L21 Co2FeSi | DFT-r2SCAN | average Bader volume per Co atom: 11.1 Å3 | average Bader volume per Fe atom: 9.8 Å3 | average Bader volume per Si atom: 11.9 Å3
Co2Ni2Rh (C2/m) | DFT-r2SCAN | Co 3d PDOS at EF (states/eV/Co atom): 0.85 | Ni 3d PDOS at EF (states/eV/Ni atom): 0.59 | Rh 4d PDOS at EF (states/eV/Rh atom): 0.53
tetragonal SrYbCd2Bi4 (I4mm, #107) | r2SCAN+rVV10 | strontium electric field gradient (Vzz): 1.35 ×10²¹ V/m² | quadrupole asymmetry parameter for strontium: 0.00 | magnitude of e²qQ/h at the Sr site: 9.92 MHz | maximum strontium nuclear quadrupole resonance (NQR) frequency: 1.65 MHz | cadmium electric field gradient (Vzz): -2.39 ×10²¹ V/m² | quadrupole asymmetry parameter for cadmium: 0.13
rhombohedral Na3Cr3SnO8 (R-3m, #166) | r2SCAN+U | convex hull distance ΔE_hull: 45 meV/atom | density ρ: 4.59 g cm⁻³ | formation energy with SOC: -2.166 eV/atom